Q: What does HSEsol give for the MnCrY₂O₆(010) surface in P2₁/c (8.5-Å-thick slab) (remark: not the ground state)?
A: The largest atomic spin magnetic moment is 3.438 μ_B.

Q: What does hybrid DFT (HSE06) give for the Gd₂O₂Te(101) surface in I4/mmm (11.2-Å-thick slab)?
A: The largest atomic spin magnetic moment is 6.851 μ_B.

Task: estimate the vdW-DF2 result for FeC₆N₆H₈O₂ in C2/m.
Answer: largest atomic spin magnetic moment 3.613 μ_B

Q: What does OFR2 give for MnHf₂Ba₃O₉ in P3̄m1?
A: The largest atomic spin magnetic moment is 2.678 μ_B.

Q: What does r2SCAN+rVV10 give for Co incorporated on the Ca sublattice (CoCa) in cubic CaSiO₃ perovskite (12.5% Co doping) (remark: doubtful: the cell's symmetry or starting geometry may have kept it from a lower structure)?
A: The largest atomic spin magnetic moment is 2.740 μ_B.

Q: What does DFT (PBEsol) give for the (100) surface of Co3Al2B2 in Cmmm (5.8 Å film)?
A: The largest atomic spin magnetic moment is 1.204 μ_B.

Task: estimate the PBEsol+U result for PuOF in P4/nmm (remark: doubtful: the result may have an error that comes from the set-up or the analysis).
Answer: largest atomic spin magnetic moment 4.323 μ_B

Task: estimate the DFT (r2SCAN) result for Cu incorporated on the Mg sublattice (CuMg) in Al₂MgO₄ spinel (substituted fraction x = 1/8) (remark: doubtful: the run may have ended in a false, metastable or unconverged electronic or spin state).
Answer: largest atomic spin magnetic moment 0.670 μ_B

Q: What does HISS give for Cr₂Ti₄C₃N₃ in P3m1?
A: The largest atomic spin magnetic moment is 2.552 μ_B.

Q: What does hybrid DFT (HSE06) give for BiMnS₂Br in C2/m (remark: not the ground state)?
A: The largest atomic spin magnetic moment is 4.623 μ_B.

Q: What does DFT (r2SCAN) give for the NiRbBr₃(112̄0) surface in P6₃/mmc (14.5-Å-thick slab) (remark: not the ground state)?
A: The largest atomic spin magnetic moment is 1.549 μ_B.

Task: estimate the hybrid DFT (HSE06) result for ReInBa₂O₆ in Fm3̄m.
Answer: largest atomic spin magnetic moment 1.619 μ_B

Q: What does N12 give for Mn₂GaLiO₆ in R3?
A: The largest atomic spin magnetic moment is 2.655 μ_B.

Q: What does DFT (r2SCAN) give for the (11-20) surface of La2NiTiO6 in R-3 (11.1 Å film) (remark: not the ground state)?
A: The largest atomic spin magnetic moment is 1.655 μ_B.

Q: What does r2SCAN+SOC give for M-type TaGdO₄ in C2/c?
A: The largest atomic spin magnetic moment is 6.699 μ_B and the maximum absolute site-resolved orbital moment m_orb is 0.007 μ_B.

Q: What does PBEsol+U give for the (100) surface of NiTaO4 in I41md (9.8 Å film)?
A: The largest atomic spin magnetic moment is 1.664 μ_B.

Q: What does DFT (r2SCAN) give for a neutral missing C atom (VC) in AgKCO₃ in Pcca (24-atom supercell) (remark: doubtful: two programs disagree under PBEsol)?
A: The largest atomic spin magnetic moment is 0.976 μ_B.

Q: What does r2SCAN+D3(BJ)-ATM give for Nb₄Ag₁₁ZnS₁₆ in I4̄2m?
A: The largest atomic spin magnetic moment is 0.286 μ_B.

Q: What does DFT (r2SCAN) give for the NiF₃(112̄0) surface in R3̄ (7.2-Å-thick slab)?
A: The largest atomic spin magnetic moment is 0.946 μ_B.

Task: estimate the hybrid DFT (HSE06) result for the ZnNi₄O₅(001) surface in Immm (14.6-Å-thick slab) (remark: not the ground state).
Answer: largest atomic spin magnetic moment 1.755 μ_B

Q: What does DFT (PBEsol) give for the CoIrSc₂(110) surface in Fm3̄m (4.4-Å-thick slab)?
A: The largest atomic spin magnetic moment is 0.000 μ_B.

Task: estimate the DFT-LDA result for MnCoCa₃O₆ in R3̄c.
Answer: largest atomic spin magnetic moment 2.551 μ_B

Task: estimate the DFT (PBEsol) result for Pt incorporated on the Be sublattice (PtBe) in wurtzite BeO in P6₃mc (substituted fraction x = 1/18) (remark: doubtful: two programs disagree under PBEsol).
Answer: largest atomic spin magnetic moment 1.185 μ_B

Task: estimate the vdW-DF-cx result for CeIrIn5 in P4/mmm.
Answer: largest atomic spin magnetic moment 0.608 μ_B

Q: What does DFT (PBEsol) give for the (101) surface of K2MnCl4Br2 in I4/mmm (17.0 Å film)?
A: The largest atomic spin magnetic moment is 2.824 μ_B.

Task: estimate the DFT-LDA result for VTiO₃ in R3c (remark: not the ground state).
Answer: largest atomic spin magnetic moment 1.559 μ_B

Task: estimate the DFT (r2SCAN) result for K₂H₂MnOF₅ in P2₁/m (remark: not the ground state).
Answer: largest atomic spin magnetic moment 3.426 μ_B

Task: estimate the DFT (r2SCAN) result for VMo₃S₆Se₂ in P6̄m2.
Answer: largest atomic spin magnetic moment 1.034 μ_B

Q: What does PBEsol+U+SOC give for the EuH₂(010) surface in Pnma (5.4-Å-thick slab)?
A: The largest atomic spin magnetic moment is 6.716 μ_B and the maximum absolute site-resolved orbital moment m_orb is 0.044 μ_B.

Q: What does PBEsol+SOC give for CoUBa₂O₆ in Fm3̄m?
A: The largest atomic spin magnetic moment is 2.459 μ_B and the maximum absolute site-resolved orbital moment m_orb is 0.246 μ_B.

Task: estimate the AM05 result for InCu₂O₄ in I4₁/a (remark: doubtful: the smearing may have much effect on the result).
Answer: largest atomic spin magnetic moment 0.000 μ_B

Task: estimate the DFT (PBEsol) result for Sr2CuP2O8 in C2/m (remark: not the ground state).
Answer: largest atomic spin magnetic moment 0.624 μ_B